Simulation summary

Crystal; Space group; Theory; Largest spin moment within a sphere [μB]
Mn1 Pt2 Zn2; Cmmm; r²SCAN; 4.02